First-principles data

When Ba2SeSO6 (#6) is calculated with PBEsol, the volume per atom is 16.5 A^3/atom. When the (11-20) surface plane of SrCdF4 (#166) (7.9 Å thick) is calculated with revTPSS, the ionization energy is 6.66 eV. When a two-dimensional structure of TiSnS4 (#10) (2-layer) is calculated with vdW-DF-cx (remark: doubtful), the mean density of states in a window of roughly ±0.2 eV centred on EF is 0.138 states/eV per atom. We ran HSE06@PBE on the (110) surface of LiF (Fm-3m) (4.3 Å film) and found that its electron affinity χ is 1.00 eV. When LiF (Fm-3m) is measured, the electron affinity is 1 eV (nanostructure, 15 nm nanocrystalline film on Si(001), not epitaxial, (e). When a (110)-oriented film of YScN2 (≈10-Å-thick layer, film plane {100} in the underlying cubic frame) is calculated with LDA, the electron affinity χ is 3.49 eV. We ran PBEsol on Ge substituting for Al (GeAl) (next to 8 Al, 2 Nb and 2 Ta) in ordered Ta0.5Nb0.5Al3 (#12) (2.78% Ge doping) and found that its mean density of states in a window of roughly ±0.4 eV centred on EF is 0.197 states/eV per atom. When a neutral Nb vacancy in NbMo (Cmmm) (32-atom cell, Mo-rich) is calculated with PBE, the defect formation enthalpy ΔHf is 3.38 eV. When the (11-20) surface plane of WP (#187) (9.6 Å thick) is calculated with PBEsol, the mean distance to the closest neighbouring atom is 2.422 Å, the separation of the film's two opposite outermost atomic planes is 8.473 Å and the minimum distance between any two atoms is 2.366 Å. We ran r²SCAN on Y2AsPO8 (#119) and found that its volume per atom is 12.6 A^3/atom. We ran r²SCAN on the (001) surface plane of β-NaBH4 (#137) (8.7 Å thick) and found that its ionization energy is 7.08 eV. When the (100) surface plane of GeSc2SeTe3 (#44) (14.3 Å thick) is calculated with PBEsol, the electron affinity χ is 4.37 eV. When a neutral vacancy on the O sublattice (VO) (next to 1 Ti) in ordered PbZr0.5Ti0.5O3 (#99) (30-atom supercell, elemental reference states) is calculated with r²SCAN+rVV10, the defect formation enthalpy ΔHf is 5.12 eV. We ran r²SCAN on a neutral Co-on-Ge antisite in Ti4Co7Ge6 (Im-3m) (34-atom cell) and found that its mean density of states in a window of roughly ±0.4 eV centred on EF is 0.621 states/eV per atom, its spin polarization ratio near the Fermi energy is 14.55 %, its net spin magnetic moment per cell is 12.57 μ_B and its max. atomic spin moment ms is 1.846 μ_B. We ran PBE on ordered Hf0.5Ti0.5O2 (#13) and found that its a-axis lattice constant is 5.506 Å, its unit-cell parameter b is 5.519 Å, its unit cell dimension c is 5.813 Å, its ρ is 6.183 g cm⁻³, its mean distance to the closest neighbouring atom is 1.961 Å and its lattice angle β of the conventional cell is 118.0 °. Measurements on Hf0.5Ti0.5O2 (Pbcn) find a density of 7.21 g/cm³. When Br substituting for S (BrS) in 1T-NbS2 (biaxial ε∥ = +1% on (0001), doping level 1/18) is calculated with LDA (VWN), the mean density of states in a window of roughly ±0.4 eV centred on EF is 0.403 states/eV per atom. We ran PBE+D3(BJ) on ReSTe (#186) and found that its elastic constant C33 is 69.42 GPa, its elastic constant C44 is 21.57 GPa and its νH is 0.257. When the (111) surface plane of CoCu3 (#221) (6.1 Å thick) is calculated with PBEsol, the surface energy is 1.81 J m⁻². When the (11-20) surface plane of CoPd (#166) (5.3 Å thick) is calculated with PBEsol, the mean distance to the closest neighbouring atom is 2.434 Å, the separation of the film's two opposite outermost atomic planes is 4.055 Å and the minimum distance between any two atoms is 2.342 Å. When As substituting for Te (AsTe) (next to 1 Cd and 3 Zn) in ordered Cd0.5Zn0.5Te (#156) (25% As doping) is calculated with r²SCAN, the a-axis lattice constant is 4.299 Å, the unit cell dimension c is 7.425 Å, the mean distance between the dopant and its 4 nearest neighbours is 2.546 Å and the relative change in volume per atom is -6.669 %. When the (11-20) surface plane of ordered Cd0.5Hg0.5S (#160) (6.2 Å thick) is calculated with PBEsol, the surface energy is 0.36 J m⁻². We ran PBEsol+D3(BJ) on the (010) surface plane of Ag3In2BiO6 (#12) (5.1 Å thick) and found that its ionization energy is 4.79 eV. When the (010) surface plane of Zr2Ti2CrN5 (#71) (8.7 Å thick) is calculated with r²SCAN, the electron work function is 2.74 eV. We ran PBEsol on the (010) surface plane of PbCrO4 (#65) (6.7 Å thick) and found that its mean distance to the closest neighbouring atom is 1.949 Å, its separation of the film's two opposite outermost atomic planes is 5.852 Å and its minimum distance between any two atoms is 1.830 Å. When PdAu (#221) is calculated with PBE, the Hill shear modulus is 30.96 GPa and the Hill-averaged Young's modulus is 86.88 GPa. When the (010) surface plane of Fe3Ni (#65) (5.8 Å thick) is calculated with optB86b-vdW, the mean density of states in a window of roughly ±0.2 eV centred on EF is 0.933 states/eV per atom, the spin polarization ratio near the Fermi energy is -55.61 % and the max. atomic spin moment ms is 2.752 μ_B. We ran PBE+D3(BJ) on neutral Se on the Sn site (SeSn) in ordered Sn0.5Ge0.5S0.5Se1.5 (#156) (24-atom supercell, elemental reference states) and found that its defect formation enthalpy ΔHf is 1.34 eV. When fluorite-type Al2Cu is calculated with PBE+D3, the mean density of states in a window of roughly ±0.2 eV centred on EF is 0.278 states/eV per atom and the mean Fermi velocity ⟨vF⟩ is 11.71 10⁵ m/s. When Mg2Cd4Te5S (Cm) is calculated with PBEsol (remark: doubtful: it relaxed to a cell whose proportions differ from the given one's by over 8%), the directionally averaged hole effective mass (harmonic mean) is 0.257 m0 and the mixing energy relative to MgCd2S3 and MgCd2Te3 in the Imm2 structure is 4.023 meV per atom. When neutral Ga on the Al site (GaAl) (site 2 of 2) in GaAl2Sb3 (#156) (24-atom supercell, elemental reference states) is calculated with r²SCAN, the defect formation enthalpy ΔHf is 0.07 eV. When the (111) surface of diamond cubic Si (Fd-3m) (9.5 Å film, hydrogen-capped) is calculated with PBE, the electron affinity χ is 3.69 eV. We ran PBEsol on NiAlO3 (#148) and found that its magnetic moment per atom is 0.20 μ_B/atom. When the (11-20) surface plane of ordered Mg0.5Cd0.5Te (#156) (4.6 Å thick) is calculated with PBEsol, the electron affinity χ is 3.22 eV.